Simulation summary

With r2SCAN ΔSCF on r2SCAN+rVV10 geometries, we obtain for a surface Ir atom (bonded to 9 Ir, and to Cl and W of the adsorbate; 0.1 Å above the adsorbate-free surface's top heavy atom; one of 2 alike) beside the adsorbed product of the step WCl4* → WCl3* + Cl* (earlier: WCl5 dissociates at its bond to Cl) on adsorbate-free Ir(111) (0.98 nm⁻² coverage) (remark: its lab check passed, but had no case like this; the product may have lower forms) a BE(Ir 4f7/2) relative to the Fermi edge with single-line experimental calibration of 60.52 eV, an E$_{B}$(Ir 4f7/2) − E$_{B}$(substrate Ir 4f7/2) of -0.29 eV, an initial-state contribution to the Ir 4f7/2 core-level shift relative to the substrate peak of -0.33 eV and a core-hole screening contribution to the Ir 4f7/2 BE shift relative to the substrate signal of 0.04 eV.